Calculated properties

compound  space group  case  functional  remark  OER driving force of photogenerated holes at pH 7 from HSE06 [eV]
MgAl2TeSe3  Cm  (11-1) surface, against: water  band alignment (HSE06, as a correction to r2SCAN+rVV10)  about 0.9 eV less on a face of like energy  1.06
Tl₃InZr₂O₁₀(013)  P2₁/m, no. 11  against: water  band alignment (HSE06, as a correction to r2SCAN)  about 0.4 eV less on a face of like energy  2.49
AgNbO₃(001)  P2₁/c, no. 14  against: water  band alignment (HSE06, as a correction to r2SCAN)  about 1.1 eV more on a face of like energy  2.19
SbAs₃Se₆(102̄)  P2₁/m, no. 11  -  band alignment (HSE06, as a correction to r2SCAN+rVV10)  about 0.4 eV more on a face of like energy  -0.22